Computed values

Crystal; Case; Method; Remark; E(+1/0) − EV, with EV of amorphous InGaZnO4 [eV]
nitrogen substituting for oxygen near the interface of amorphous SiO2 on amorphous InGaZnO4; 1.3 Å into the a-InGaZnO4 from interface 1; TASK; "one site in one model; a metastable level in HSE06; the glass itself may hold the carrier; the same calculation in HSE06 missed its lab check"; 0.13